First-principles data

crystal & system & theory & remark & segregation energy from the same defect in bulk Al3Sc (negative if bound) [eV] \\
\hline
diffusion of the interstitial N along the coincidence interface of Al3Sc(111) with N-terminated TiN(111) & surface cell ratio 1:4, misorientation 0°, ε1 = -3.4% and ε2 = -3.4% in TiN & RPBE & the same calculation in r2SCAN missed its lab check; an idealized interface & -0.17 \\
diffusion of the interstitial N along the coincidence interface of Al3Sc(111) with N-terminated WC-type TaN(0001) & surface cell ratio 1:4, misorientation 0°, ε1 = -1.6% and ε2 = -1.6% in TaN & RPBE & the same calculation in r2SCAN missed its lab check; an idealized interface & -0.28 \\
diffusion of the interstitial N along the coincidence interface of Al3Sc(111) with Ti(0001) & matched at 1:4 surface cells, rotated by 0°, Ti strained by -1.6% and -1.6% & RPBE & the same calculation in r2SCAN missed its lab check; an idealized interface; the defect probably lies lower away from the interface & -1.51 \\
diffusion of the interstitial B along the Σ11 (113)[1-10] symmetric tilt grain boundary in L12 Al3Sc & - & RPBE & not checked against measurements & -1.29 \\
diffusion of the pair of substitutional Zn and a vacancy on Al sites along the coincidence interface of Al3Sc(111) with O-terminated α-quartz SiO2(0001) & surface cell ratio 3:4, misorientation 30°, ε1 = 1.7% and ε2 = 1.7% in SiO₂ & r2SCAN meta-GGA & this method missed its lab check; an idealized interface; a lower structure may exist & -2.10 \\